Simulation summary

* pristine β-Ga2O3(010), Cl atom (in Cl3Zr; bonded to Zr, and to Ga of the surface; one of 2 alike) of reacted ZrCl4 (split into Cl3Zr (on Ga and O) and Cl (on Ga)), adsorbed at an areal density of 0.73/nm²: r2SCAN+rVV10 (remark: the surface is metastable, as it has a lower form; other products may be lower) bond length Cl-Zr 2.67 Å, bond length Cl-Ga (to the surface) 2.26 Å, height above the adsorbate-free surface's top heavy atom 1.8 Å